r2SCAN predicts that PrB2O4Cl (P-1) has an electron mass (at 8° from the normal to the bc plane) of 0.97 m_e, an electron mass (at 4° from [011]) of 3.5 m_e and an electron mass (at 17° from [01−1]) of 14 m_e.